## Os/AlGaAs2(001) interface
r2SCAN with HSE06 band edges results
remark: this method failed a lab check: a barrier's change between two contacts on one III–V crystal; this method failed a lab check: a barrier's change between two nitrides or other such compounds on Si or Ge
n-type SBH: 0.906 eV
p-type SBH: 0.833 eV

## CsPbF3(110) covered by ThNi2(10-10), coincidence cell 2
r2SCAN+rVV10 results
remark: this method failed a lab check: work of separation
interfacial work of separation: 1.58 J/m2

## Cr2AlC(0001) deposited on SnF4(001)
r2SCAN+rVV10 with HSE06 band edges results
remark: this method failed a lab check: a barrier's change between two metals on one substrate
n-type SBH: 0.0603 eV
p-type SBH: 5.48 eV

## κ-Hf9W4B
GGA-PBEsol results
bulk modulus B: 160 GPa

## Ag2ZnSnS4(103)/CuInSe2(101)
r2SCAN+rVV10 with HSE06 band edges results
band offset VBM(Ag2ZnSnS4) − VBM(CuInSe2): -0.178 eV
band offset CBM(Ag2ZnSnS4) − CBM(CuInSe2): 0.405 eV

## WSeS on MoTeSe
r2SCAN+rVV10 with HSE06 band edges results
band offset CBM(WSeS) − CBM(MoTeSe): 0.167 eV

## TbMg(110) deposited on tetragonal PbTiO3(100)
r2SCAN+rVV10 with HSE06 band edges results
remark: this method failed a lab check: a barrier's change between two metals on one substrate; 4f levels left out
n-type SBH: 0.166 eV
p-type SBH: 2.69 eV

## AlCo on amorphous Al2O3
r2SCAN meta-GGA results
remark: a learned potential made the glass
workfunction of the detached gate metal: 4.15 eV
unrelaxed W_ad: 1.94 J/m2

## MoS2/MoSe2 bilayer
r2SCAN+rVV10 with HSE06 band edges results
remark: this method failed a lab check: barrier for holes
band offset VBM(MoSe2) − VBM(MoS2): 0.625 eV

## ZrSi2/GaAs(001) interface
r2SCAN meta-GGA results
γ_int: 0.263 J/m2

## CaFI/Mo0.25W0.75Se2 bilayer
r2SCAN+rVV10 results
interface binding energy: 12.7 meV Å⁻²
interfacial distance: 3.70 Å
interface dipole energy: -0.0715 eV

## Ta(110) on N-ended Ta2N(−12−11) (ε-Fe2N structure)
r2SCAN+rVV10 results
interfacial work of separation: 4.62 J/m2
effective work of adhesion min(W_sep, 2γ_metal): 4.62 J/m2
contact angle: 52.1 °
film–substrate separation: 1.24 Å

## WTeS on WTe2
r2SCAN+rVV10 with HSE06 band edges results
remark: this method failed a lab check: barrier for holes
band offset VBM(WTe2) − VBM(WTeS): 1.22 eV

## bcc W(110) covered by Bi(01-12), coincidence cell 2
r2SCAN+rVV10 results
interfacial work of separation: 2.45 J/m2
d_min (film–substrate): 2.85 Å
contact potential difference: -1.04 eV

## Nb3Zr deposited on a-SiO2
r2SCAN with HSE06 band edges results
remark: a learned potential made the glass; doubtful
p-type SBH: 5.57 eV

## 1L-phosphorene/TaS2
r2SCAN+rVV10 with HSE06 band edges results
remark: this method failed a lab check: a barrier's change between two contacts, against spectra
n-type SBH: 1.36 eV
p-type SBH: 0.160 eV